La_{U} in orthorhombic UAu2Al2 intermetallic (#67) (1/6 substitution) was studied in PET-OMat-S (machine-learned potential) (remark: not the ground state; doubtful), where its energy of substitution equals -2.1 eV.
Br_{Se} in rhombohedral MgZnSeTe (#160) (1/16 substitution) was studied in PBEsol+D3(BJ) (remark: doubtful: it includes the strain energy of another functional's geometry), where its energy of substitution equals 1.2 eV.